According to r²SCAN, tetragonal GaNb$_2$Rh$_9$ in P4/mmm, tetragonal has a mean Bader charge (Nb) of 1.51 e, a mean Bader charge (Rh) of -0.41 e and a mean Bader charge (Ga) of 0.65 e.

At the r²SCAN level, trigonal AcO$_6$RhSn in P$\bar{3}$1c, trigonal shows a mean Bader charge (Rh) of 1.85 e, a mean Bader charge (Ac) of 2.42 e, a mean Bader charge (Sn) of 2.54 e and a mean Bader charge (O) of -1.14 e.

According to r²SCAN, c-Hf$_3$N$_4$ has a mean Bader charge (Hf) of 2.37 e and a mean Bader charge (N) of -1.78 e.

At the r²SCAN level, orthorhombic B$_3$CY$_2$ in Pmm2, orthorhombic shows a mean Bader charge (Y) of 1.51 e, a mean Bader charge (B) of -0.35 e and a mean Bader charge (C) of -1.97 e.

At the r²SCAN level, monoclinic Ga$_4$Sn in C2/m, monoclinic shows a mean Bader charge (Ga) of -0.06 e and a mean Bader charge (Sn) of 0.25 e.

According to r²SCAN, Li2Ca4Si4O13 in P-1 has a mean Bader charge (Li) of 0.90 e, a mean Bader charge (Ca) of 1.62 e, a mean Bader charge (Si) of 3.31 e and a mean Bader charge (O) of -1.66 e.

According to r²SCAN+rVV10, hexagonal FP$_3$Sr$_5$ in P6$_3$/mcm, hexagonal has a mean Bader charge (Sr) of 1.40 e, a mean Bader charge (P) of -2.03 e and a mean Bader charge (F) of -0.91 e.

According to r²SCAN, ScCu2Ga3 in Immm has a mean Bader charge (Sc) of 1.55 e, a mean Bader charge (Cu) of -0.61 e and a mean Bader charge (Ga) of -0.11 e.

At the r²SCAN level, Y2RhPtIn4 in Amm2 shows a mean Bader charge (Y) of 1.69 e, a mean Bader charge (Rh) of -1.39 e, a mean Bader charge (Pt) of -1.73 e and a mean Bader charge (In) of -0.07 e.

According to r²SCAN, monoclinic AsFNi in P2$_1$, monoclinic has a mean Bader charge (Ni) of 0.87 e, a mean Bader charge (As) of -0.12 e and a mean Bader charge (F) of -0.75 e.

According to r²SCAN, orthorhombic Ge$_4$Ni$_4$Sc$_5$Si$_2$ in Immm, orthorhombic has a mean Bader charge (Sc) of 1.55 e, a mean Bader charge (Ni) of -0.55 e, a mean Bader charge (Ge) of -0.86 e and a mean Bader charge (Si) of -1.04 e.

At the r²SCAN level, TiVCrFe in P4mm shows a mean Bader charge (Ti) of 1.09 e, a mean Bader charge (V) of 0.60 e, a mean Bader charge (Cr) of -0.63 e and a mean Bader charge (Fe) of -1.07 e.

At the r²SCAN level, hexagonal AuCu$_3$ in P6$_3$/mmc, hexagonal shows a mean Bader charge (Cu) of 0.19 e and a mean Bader charge (Au) of -0.58 e.

At the r²SCAN level, orthorhombic Co$_3$CuHf$_4$ in Pmm2, orthorhombic shows a mean Bader charge (Hf) of 1.39 e, a mean Bader charge (Co) of -1.44 e and a mean Bader charge (Cu) of -1.24 e.

At the r²SCAN level, Ti3NiRh2Ga3 in P-62m shows a mean Bader charge (Ti) of 1.44 e, a mean Bader charge (Ni) of -0.86 e, a mean Bader charge (Rh) of -1.53 e and a mean Bader charge (Ga) of -0.14 e.

At the r²SCAN level, monoclinic Pd$_5$PtSc$_4$ in C2/m, monoclinic shows a mean Bader charge (Sc) of 1.63 e, a mean Bader charge (Pd) of -1.02 e and a mean Bader charge (Pt) of -1.40 e.

At the r²SCAN level, cubic AlCr$_4$Hf in F$\bar{4}$3m, cubic shows a mean Bader charge (Hf) of 1.17 e, a mean Bader charge (Cr) of -0.36 e and a mean Bader charge (Al) of 0.27 e.

At the r²SCAN+rVV10 level, triclinic C$_{11}$H$_{10}$Cl$_2$N$_2$O$_4$ in P$\bar{1}$, triclinic shows a mean Bader charge (C) of 0.42 e, a mean Bader charge (H) of 0.23 e, a mean Bader charge (O) of -1.24 e, a mean Bader charge (N) of -0.76 e and a mean Bader charge (Cl) of -0.23 e.

According to r²SCAN, tetragonal Ag$_3$AlCa$_2$Ge$_4$ in P$\bar{4}$m2, tetragonal has a mean Bader charge (Ca) of 1.44 e, a mean Bader charge (Ag) of -0.49 e, a mean Bader charge (Al) of 1.57 e and a mean Bader charge (Ge) of -0.74 e.

According to r²SCAN+rVV10, tetragonal Cl$_4$I$_2$TeTl$_2$ in I4/m, tetragonal has a mean Bader charge (Tl) of 0.72 e, a mean Bader charge (Te) of 1.54 e, a mean Bader charge (I) of -0.33 e and a mean Bader charge (Cl) of -0.58 e.

At the r²SCAN level, Sc4Ru2CuSn in R-3m shows a mean Bader charge (Sc) of 1.49 e, a mean Bader charge (Ru) of -1.86 e, a mean Bader charge (Cu) of -1.06 e and a mean Bader charge (Sn) of -1.19 e.

According to r²SCAN, tetragonal SnTi$_2$W in P4/mmm, tetragonal has a mean Bader charge (Ti) of 1.12 e, a mean Bader charge (W) of -1.24 e and a mean Bader charge (Sn) of -0.99 e.

At the r²SCAN level, Ta3CrB8 in P6/mmm shows a mean Bader charge (Ta) of 1.54 e, a mean Bader charge (Cr) of 1.10 e and a mean Bader charge (B) of -0.71 e.

According to r²SCAN, orthorhombic Pd$_2$RhScSn$_3$Y$_2$ in Amm2, orthorhombic has a mean Bader charge (Y) of 1.68 e, a mean Bader charge (Sc) of 1.60 e, a mean Bader charge (Rh) of -1.21 e, a mean Bader charge (Pd) of -1.45 e and a mean Bader charge (Sn) of -0.28 e.

At the r²SCAN+rVV10 level, trigonal BrCuS in P$\bar{3}$m1, trigonal shows a mean Bader charge (Cu) of 0.72 e, a mean Bader charge (S) of -0.28 e and a mean Bader charge (Br) of -0.44 e.

At the r²SCAN level, LaCuGe3 in P2/m shows a mean Bader charge (La) of 1.48 e, a mean Bader charge (Cu) of -0.22 e and a mean Bader charge (Ge) of -0.42 e.

According to r²SCAN+rVV10, hexagonal La$_3$NbSb$_5$ in P6$_3$/mcm, hexagonal has a mean Bader charge (La) of 1.47 e, a mean Bader charge (Nb) of 0.94 e and a mean Bader charge (Sb) of -1.07 e.

According to r²SCAN+U, triclinic Ag$_4$CuF$_7$ in P$\bar{1}$, triclinic has a mean Bader charge (Ag) of 0.90 e, a mean Bader charge (Cu) of 1.42 e and a mean Bader charge (F) of -0.71 e.

According to r²SCAN, trigonal Al$_{12}$Cu$_7$Sr$_2$ in P$\bar{3}$, trigonal has a mean Bader charge (Sr) of 1.31 e, a mean Bader charge (Cu) of -2.33 e and a mean Bader charge (Al) of 1.14 e.

According to r²SCAN, orthorhombic Au$_5$RhZn$_6$ in Immm, orthorhombic has a mean Bader charge (Rh) of -0.53 e, a mean Bader charge (Au) of -0.61 e and a mean Bader charge (Zn) of 0.60 e.

According to r²SCAN, La2Ir3ZnAl4 in P-4m2 has a mean Bader charge (La) of 1.57 e, a mean Bader charge (Ir) of -3.08 e, a mean Bader charge (Zn) of -0.65 e and a mean Bader charge (Al) of 1.68 e.

According to r²SCAN, tetragonal AuTa$_2$ in I4/mmm, tetragonal has a mean Bader charge (Ta) of 0.49 e and a mean Bader charge (Au) of -0.98 e.